Computed values

At the DD-PBE0 level, amorphous indium silicon oxide (In:Si = 5:1 in atomic ratio) with interstitial hydrogen (155-atom supercell, sample 3) (remark: a learned potential made the glass; not checked against measurements) shows a position of the (+1/-1) defect level below the bottom of the conduction band (energetically most favourable site for each charge, hydride centres only at -1) of -0.41 eV and an E_c − E(+1/-1), lowest-energy site for each charge state of -0.03 eV.
At the HSE06 level, Ru_i in 2H-moly disulfide (remark: a lower state may be missing; less sure for a partly filled d or f shell; this method missed its lab check) shows a transition level (0/2+) below E_c of 0.84 eV and an acceptor level (−/0) below E_c of 0.49 eV.